Simulation summary

With harmonic transition-state theory on rev-vdW-DF2, we obtain for the reaction Ir(cyclo[CCH2CH2CHCHCH2CH2CH])(Cp)* → Ir(Cp)* + cyclo[CCH2CH2CHCHCH2CH2CH]* on Ir(111) (remark: this method missed its lab check on barriers; an adsorbate's ring lies on the surface, and has nearly left its metal; no saddle was found on the path) a log10 of the forward rate constant in s⁻¹ (200 °C) of 0.0, a log10 of the forward rate constant in s⁻¹ (300 °C) of 2.6 and a log10 of the forward rate constant in s⁻¹ (400 °C) of 4.4. Calculations on HCOOH(ads) → CHOH(ads) + O(ads) on Mo(321) at a CH2CHCH2 precoverage of 2.7 nm⁻² (A = 1.11 nm²) with harmonic transition-state theory on RPBE//rev-vdW-DF2 yield a log10 of the forward rate constant in s⁻¹ (200 °C) of 10.6, a log10 of the forward rate constant in s⁻¹ (300 °C) of 11.0, a log10 of the forward rate constant in s⁻¹ (400 °C) of 11.3 and a log10 of the backward rate constant in s⁻¹ (300 °C, per site at unit coverages) of 2.7. Calculations on the reaction Rh(CH2CHCHCH2)(Cp)* → Rh(CH2CHCHCH)(Cp)* + H* on Rh(111) precovered with 7.6 CO per nm² (1.57 nm² cell) with harmonic transition-state theory on r2SCAN+rVV10//rev-vdW-DF2 (remark: the same calculation in rev-vdW-DF2 missed its lab check on clean surfaces' barriers; an adsorbate's ring lies on the surface, and has nearly left its metal; only an estimate, as no saddle converged; the slab's lower magnetic state isn't used; may be too fast, as any rise to the separated fragments isn't counted) yield a log10 of the forward rate constant in s⁻¹ (200 °C) of 4.2, a log10 of the forward rate constant in s⁻¹ (300 °C) of 5.8 and a log10 of the forward rate constant in s⁻¹ (400 °C) of 7.0.